r2SCAN meta-GGA predicts that Sc₃AsTe₂ [C2/m] (anion: As) has a ΔE_hydrolysis (to AsH₃) of -1.19 eV per H₂O.